Compound & Symmetry & Theory & Mass density [g cm⁻³] & Nearest-neighbor distance averaged over all atoms [Å] & Lattice parameter a [Å] & c lattice constant [Å] & Average distance from the S site to its 4 nearest neighbors [Å] \\
\hline
rhombohedral ordered Mg0.25Cd0.75S & R3m & r²SCAN & 4.115 & 2.508 & 4.119 & 40.35 & 2.523 \\